DFT results

formula  case  method  remark  result
the reaction SiF3CH3* → SiF2CH3* + F* on Ni-terminated δ-Ni2Si(100) (axes b < a < c)  -  harmonic transition-state theory on rev-vdW-DF2  this method missed its lab check on barriers; the saddle is mainly another motion than the bond's breaking  log10 k$_{f}$(200 °C) in s⁻¹ 1.1; log10 k$_{f}$(300 °C) in s⁻¹ 3.0; log10 k$_{f}$(400 °C) in s⁻¹ 4.4; log10(k$_{rev}$/s⁻¹) at 300 °C, per site at unit coverages 4.2; log10 γ at 300 °C, γ = reaction probability per gas-surface collision -9.4
surface reaction OSiO_ads → SiO_ads + O_ads on single-crystal Ir(111)  -  harmonic transition-state theory on rev-vdW-DF2  this method missed its lab check on barriers  log10 k$_{f}$(200 °C) in s⁻¹ 3.5; log10 k$_{f}$(300 °C) in s⁻¹ 5.3; log10 k$_{f}$(400 °C) in s⁻¹ 6.5; log10(k$_{rev}$/s⁻¹) at 300 °C, per site at unit coverages 6.4
surface reaction CH$_{3}$CH_ads → CH$_{3}$C_ads + H_ads on single-crystal Mo(111)  -  harmonic transition-state theory on rev-vdW-DF2  this method missed its lab check on barriers  log10 k$_{f}$(200 °C) in s⁻¹ 11.4; log10 k$_{f}$(300 °C) in s⁻¹ 11.5; log10 k$_{f}$(400 °C) in s⁻¹ 11.6; log10(k$_{rev}$/s⁻¹) at 300 °C, per site at unit coverages 5.9
the reaction CNH* → CN* + H* on Ru(10-11)  -  harmonic transition-state theory on rev-vdW-DF2  this method missed its lab check on barriers  log10 k$_{f}$(200 °C) in s⁻¹ 6.6; log10 k$_{f}$(300 °C) in s⁻¹ 7.8; log10 k$_{f}$(400 °C) in s⁻¹ 8.6; log10(k$_{rev}$/s⁻¹) at 300 °C, per site at unit coverages 4.2
surface reaction CCCHCHCHCHCHO_ads → CCCHCHCHCHCO_ads + H_ads on single-crystal Cu(111)  -  harmonic transition-state theory on optB88-vdW//rev-vdW-DF2  the same calculation in rev-vdW-DF2 missed its lab check on barriers  log10 k$_{f}$(200 °C) in s⁻¹ 1.1; log10 k$_{f}$(300 °C) in s⁻¹ 3.4; log10 k$_{f}$(400 °C) in s⁻¹ 5.0; log10(k$_{rev}$/s⁻¹) at 300 °C, per site at unit coverages 6.1
reaction Al(CH3CH(CH2)CH3)(Cp)* → Al(CH3CH(CH2)CH3)* + (Cp)* on Al-terminated γ-TiAl(110)  -  harmonic transition-state theory on rev-vdW-DF2  this method missed its lab check on barriers; no saddle, as the path falls straight to the products  log10 k$_{f}$(200 °C) in s⁻¹ 11.3; log10 k$_{f}$(300 °C) in s⁻¹ 11.4; log10 k$_{f}$(400 °C) in s⁻¹ 11.6; log10(k$_{rev}$/s⁻¹) at 300 °C, per site at unit coverages 8.7
surface reaction CH$_{3}$F(a) → CH$_{3}$(a) + F(a) on the Si termination of hexagonal MoSi$_{2}$(10$\bar{1}$1)  -  harmonic transition-state theory on r2SCAN+rVV10//rev-vdW-DF2  the same calculation in rev-vdW-DF2 missed its lab check on barriers  log10 k$_{f}$(200 °C) in s⁻¹ 5.3; log10 k$_{f}$(300 °C) in s⁻¹ 6.5; log10 k$_{f}$(400 °C) in s⁻¹ 7.4; log10(k$_{rev}$/s⁻¹) at 300 °C, per site at unit coverages -13.2; log10 γ at 300 °C, γ = reaction probability per gas-surface collision -5.6
Al–ligand bond scission on Al-terminated Al$_{3}$Ti(110) (Al(CH$_{3}$CH(CH$_{3}$)O)I2* → AlI$_{2}$* + CH$_{3}$CH(CH$_{3}$)O*)  -  harmonic transition-state theory on optB88-vdW//rev-vdW-DF2  the same calculation in rev-vdW-DF2 missed its lab check on barriers  log10 k$_{f}$(200 °C) in s⁻¹ 4.3; log10 k$_{f}$(300 °C) in s⁻¹ 5.8; log10 k$_{f}$(400 °C) in s⁻¹ 6.8; log10(k$_{rev}$/s⁻¹) at 300 °C, per site at unit coverages 9.3; log10 γ at 300 °C, γ = reaction probability per gas-surface collision 0.0
the reaction NbH2(Cp)* → NbH2* + (Cp)* on Si-terminated NbSi2(10-12)  -  harmonic transition-state theory on RPBE//rev-vdW-DF2  the surface itself rearranges; the path may rise further; only an estimate, as no saddle converged; further bonds break past the saddle  log10 k$_{f}$(200 °C) in s⁻¹ -22.6; log10 k$_{f}$(300 °C) in s⁻¹ -16.5; log10 k$_{f}$(400 °C) in s⁻¹ -12.2; log10(k$_{rev}$/s⁻¹) at 300 °C, per site at unit coverages 0.2
reaction Al(N(CH3)2)(dmap)* → Al(N(CH3)2)* + dmap* on Al-terminated θ-CuAl2(001)  dmap: 1-dimethylamino-2-propoxide  harmonic transition-state theory on rev-vdW-DF2  this method missed its lab check on barriers  log10 k$_{f}$(200 °C) in s⁻¹ -2.0; log10 k$_{f}$(300 °C) in s⁻¹ 0.7; log10 k$_{f}$(400 °C) in s⁻¹ 2.6; log10(k$_{rev}$/s⁻¹) at 300 °C, per site at unit coverages 0.7
reaction AlCpCl2* → AlCpCl* + Cl* on Al/Co-terminated CoAl(110)  -  harmonic transition-state theory on RPBE//rev-vdW-DF2  -  log10 k$_{f}$(200 °C) in s⁻¹ 11.3; log10 k$_{f}$(300 °C) in s⁻¹ 11.6; log10 k$_{f}$(400 °C) in s⁻¹ 11.7; log10(k$_{rev}$/s⁻¹) at 300 °C, per site at unit coverages 10.1; log10 γ at 300 °C, γ = reaction probability per gas-surface collision 0.0
reaction Rh(cod)(Cp)* → Rh(cod)* + (Cp)* on Rh(211)  cod: 1,5-cyclooctadiene  harmonic transition-state theory on optB88-vdW//rev-vdW-DF2  the same calculation in rev-vdW-DF2 missed its lab check on barriers  log10 k$_{f}$(200 °C) in s⁻¹ 11.5; log10 k$_{f}$(300 °C) in s⁻¹ 11.8; log10 k$_{f}$(400 °C) in s⁻¹ 12.0; log10(k$_{rev}$/s⁻¹) at 300 °C, per site at unit coverages -3.3; log10 γ at 300 °C, γ = reaction probability per gas-surface collision 0.0
AlH(CH$_{2}$CHCH$_{2}$)* → Al(CH$_{2}$CHCH$_{2}$)* + H* on Al/Ir-terminated IrAl(110)  -  harmonic transition-state theory on RPBE//rev-vdW-DF2  -  log10 k$_{f}$(200 °C) in s⁻¹ 11.6; log10 k$_{f}$(300 °C) in s⁻¹ 11.9; log10 k$_{f}$(400 °C) in s⁻¹ 12.0; log10(k$_{rev}$/s⁻¹) at 300 °C, per site at unit coverages 10.0
SiCl$_{2}$F* dissociation into SiClF* and Cl* on the Si-terminated C49-TiSi$_{2}$(021) surface (a < c < b)  -  harmonic transition-state theory on optB88-vdW//rev-vdW-DF2  the same calculation in rev-vdW-DF2 missed its lab check on barriers; the barrier may be too low, as DFT didn't follow the whole path  log10 k$_{f}$(200 °C) in s⁻¹ 7.4; log10 k$_{f}$(300 °C) in s⁻¹ 8.3; log10 k$_{f}$(400 °C) in s⁻¹ 9.0; log10(k$_{rev}$/s⁻¹) at 300 °C, per site at unit coverages 4.5
elementary step PH$_{2}$* + * → PH* + H* on NiSi$_{2}$(111) with Si termination  -  harmonic transition-state theory on optB88-vdW//rev-vdW-DF2  the same calculation in rev-vdW-DF2 missed its lab check on barriers  log10 k$_{f}$(200 °C) in s⁻¹ 3.5; log10 k$_{f}$(300 °C) in s⁻¹ 5.0; log10 k$_{f}$(400 °C) in s⁻¹ 6.1; log10(k$_{rev}$/s⁻¹) at 300 °C, per site at unit coverages 4.5
MoO(NH$_{2}$)Cl$_{2}$(ad) → MoO(NH)Cl$_{2}$(ad) + H(ad) on β-Mo$_{2}$N(001) (Mo/N-terminated)  -  harmonic transition-state theory on r2SCAN+rVV10//rev-vdW-DF2  the same calculation in rev-vdW-DF2 missed its lab check on barriers  log10 k$_{f}$(200 °C) in s⁻¹ -0.4; log10 k$_{f}$(300 °C) in s⁻¹ 2.0; log10 k$_{f}$(400 °C) in s⁻¹ 3.7; log10(k$_{rev}$/s⁻¹) at 300 °C, per site at unit coverages 1.6
reaction SiH$_{3}$I(a) → SiH$_{3}$(a) + I(a) on IrSi(011), Si termination, b < a < c axis convention  -  harmonic transition-state theory on rev-vdW-DF2  this method missed its lab check on barriers; the saddle has no imaginary mode on a rigid slab; it probably has a faster way to split; the saddle is mainly another motion than the bond's breaking  log10 k$_{f}$(200 °C) in s⁻¹ 11.8; log10 k$_{f}$(300 °C) in s⁻¹ 11.9; log10 k$_{f}$(400 °C) in s⁻¹ 11.9; log10(k$_{rev}$/s⁻¹) at 300 °C, per site at unit coverages -1.4; log10 γ at 300 °C, γ = reaction probability per gas-surface collision 0.0
Al(CH$_{3}$CH(CH$_{2}$)CH$_{3}$)3 + ScBr$_{3}$ → Al(CH$_{3}$CH(CH$_{2}$)CH$_{3}$)3Br + ScBr$_{2}$ (all species adsorbed, Al$_{3}$Sc(111), Al/Sc termination)  -  harmonic transition-state theory on optB88-vdW//rev-vdW-DF2  the same calculation in rev-vdW-DF2 missed its lab check on barriers; no saddle was found on the path  log10 of the forward rate constant in s⁻¹ at 200 °C, per site at unit coverages 1.4; log10 of the forward rate constant in s⁻¹ at 300 °C, per site at unit coverages 3.8; log10 of the forward rate constant in s⁻¹ at 400 °C, per site at unit coverages 5.4; log10(k$_{rev}$/s⁻¹) at 300 °C, per site at unit coverages 12.3
the reaction CHCHCH2O* + O* → CCHCH2O* + OH* on Co(0001)  -  harmonic transition-state theory on rev-vdW-DF2  this method missed its lab check on barriers  log10 of the forward rate constant in s⁻¹ at 200 °C, per site at unit coverages 3.8; log10 of the forward rate constant in s⁻¹ at 300 °C, per site at unit coverages 5.5; log10 of the forward rate constant in s⁻¹ at 400 °C, per site at unit coverages 6.7; log10(k$_{rev}$/s⁻¹) at 300 °C, per site at unit coverages 5.5
reaction SiH2N(C(CH3)(NCH(CH3)2))(CH(CH3)2)* → SiHN(C(CH3)(NCH(CH3)2))(CH(CH3)2)* + H* on Ni/Si-terminated NiSi(010) (axes b < a < c)  -  harmonic transition-state theory on optB88-vdW//rev-vdW-DF2  the same calculation in rev-vdW-DF2 missed its lab check on barriers  log10 k$_{f}$(200 °C) in s⁻¹ 9.2; log10 k$_{f}$(300 °C) in s⁻¹ 9.9; log10 k$_{f}$(400 °C) in s⁻¹ 10.4; log10(k$_{rev}$/s⁻¹) at 300 °C, per site at unit coverages 9.0
elementary step SiCl$_{3}$* + * → SiCl$_{2}$* + Cl* on CoSi$_{2}$(111) with Si termination  -  harmonic transition-state theory on optB88-vdW//rev-vdW-DF2  the same calculation in rev-vdW-DF2 missed its lab check on barriers  log10 k$_{f}$(200 °C) in s⁻¹ 8.6; log10 k$_{f}$(300 °C) in s⁻¹ 9.3; log10 k$_{f}$(400 °C) in s⁻¹ 9.8; log10(k$_{rev}$/s⁻¹) at 300 °C, per site at unit coverages 10.5
scission of surface-bound Ti(NH)Br into surface-bound TiBr and NH on the N/Ti termination of TiN(100)  -  harmonic transition-state theory on optB88-vdW//rev-vdW-DF2  the same calculation in rev-vdW-DF2 missed its lab check on barriers; the saddle has no imaginary mode on a rigid slab  log10 k$_{f}$(200 °C) in s⁻¹ -14.5; log10 k$_{f}$(300 °C) in s⁻¹ -9.8; log10 k$_{f}$(400 °C) in s⁻¹ -6.5; log10(k$_{rev}$/s⁻¹) at 300 °C, per site at unit coverages 10.6